Calculated properties

## ordered PdGe0.25Si0.75 (space group Pm), point defect Sn_{Si} (site 3 of 3), sublattice concentration 1/12
PBEsol results
electronic density of states near the Fermi level (within about 0.4 eV): 0.275 states/eV per atom

## ScHfAg(0 0 1) slab (space group Pnma), slab thickness = 12.0 Å
PBEsol results
electronic density of states near the Fermi level (within about 0.2 eV): 1.679 states/eV per atom

## TiSi2 (space group C2/c), point defect Pd_{Si} (12-fold site), sublattice concentration 1/20
rSCAN results
electronic density of states near the Fermi level (within about 0.4 eV): 0.341 states/eV per atom

## NiAgAl2(1 1 0) slab (space group P4/mmm), slab thickness = 6.1 Å
MACE-MPA-0 (machine-learned potential) results
specific surface energy: 1.13 J/m²

## Si2CGe(1 0 0) slab (space group C2), slab thickness = 12.0 Å
r²SCAN results
electron affinity: 4.74 eV

## Y2IrSi(0 1 0) slab (space group Amm2), slab thickness = 10.3 Å
PBEsol results
electronic density of states near the Fermi level (within about 0.2 eV): 0.856 states/eV per atom

## Zr2Ge (space group P4/nmm)
BEEF-vdW results
cell volume per atom: 20.3 Å³/atom

## Rb3BiF6 (space group R3), neutral point defect V_{Rb} (site 2 of 3), vs. pure elements, 30 atoms/cell
WC results
remark: doubtful: it includes the strain energy of another functional's geometry
defect formation energy: 5.30 eV

## RbCl2F (space group Cm), point defect S_{F}, sublattice concentration 1/9
HSE06 results
remark: doubtful: it relaxed to a cell whose proportions differ from the given one's by over 8%
calculated widest DOS gap near the Fermi level E_F: 2.021 eV
calculated energy gap between occupied and unoccupied states: 1.486 eV
net μ_spin per cell: 1 μB
largest atomic spin magnetic moment: 0.400 μB

## MnFe2Al (space group Fm-3m), point defect Ag_{Al}, sublattice concentration 1/8
PBEsol+DMFT results
remark: not the ground state
largest persistent d-electron local moment in the paramagnet: 2.935 μB
largest unscreened (instantaneous) d-shell local moment: 3.251 μB

## 15R-ZnS (space group R3m), point defect Br_{S} (site 1 of 5), sublattice concentration 1/15
PET-MAD-S 1.6 (machine-learned potential) results
ΔE_sub: 1.11 eV

## MgAg2SiS4 (space group I-42m), (100) surface, 5.5 Å film
HSEsol results
electron affinity: 3.13 eV

## YHf5In8 (space group Cm), intermediate pair
MS-PBEl results
electronic density of states near the Fermi level (within about 0.4 eV): 0.682 states/eV per atom

## ScAl2N3 (space group P-6m2), Co substituting for Al (site 1 of 3), 1 in 12
r2SCAN+rVV10 results
net μ_spin per cell: 2 μB
largest atomic spin magnetic moment: 1.661 μB

## ScNbB3(0 0 1) slab (space group Cmcm), slab thickness = 9.3 Å
PBEsol results
workfunction: 3.84 eV

## TiV2N (space group P4/nmm), point defect Mn_{Ti}, sublattice concentration 1/8
r²SCAN results
remark: doubtful
lattice parameter along the a axis: 3.024 Å
lattice parameter c: 10.25 Å
avg. dopant–NN distance (5 neighbors): 2.165 Å
per-atom volume change ΔV/V_0: 0.795 %

## TiNb5Co6 (space group Immm)
PBEsol results
cell volume per atom: 13.4 Å³/atom

## Fe4RuCo4Ni (space group Pm)
BLYP results
electronic density of states near the Fermi level (within about 0.4 eV): 0.940 states/eV per atom
spin polarization near E_F: -27.47 %
largest atomic spin magnetic moment: 2.775 μB

## CdInSbSe(11-20) slab (space group R3m), slab thickness = 13.4 Å
LDA results
remark: doubtful: it includes the strain energy of another functional's geometry
specific surface energy: 0.41 J/m²

## Sc5Cu4Al, (101) slab, ~13 Å thick ({510} of the parent cubic lattice), outermost Cu replaced by Au
PBEsol results
electronic density of states near the Fermi level (within about 0.2 eV): 0.866 states/eV per atom
largest atomic spin magnetic moment: 0.001 μB
spin polarization near E_F: 1.62 %

## YScTi2O7 (space group C2)
PBEsol results
average ε_∞: 4.462
direction-averaged n(0): 2.112

## ordered Ba0.5Sr0.5Zn (space group R3m), neutral point defect V_{Zn} (site 2 of 2), vs. pure elements, 28 atoms/cell
r²SCAN results
defect formation energy: 0.85 eV

## ordered MoAs0.5P0.5 (space group P-6m2), neutral point defect Mo_{As}, vs. pure elements, 36 atoms/cell
PBEsol results
defect formation energy: 3.94 eV

## hexagonal YGaO3 (space group P63cm), point defect Be_{Ga}, sublattice concentration 1/6
HSE06 results
calculated widest DOS gap near the Fermi level E_F: 2.907 eV
calculated energy gap between occupied and unoccupied states: 1.941 eV
net μ_spin per cell: 1 μB
largest atomic spin magnetic moment: 0.613 μB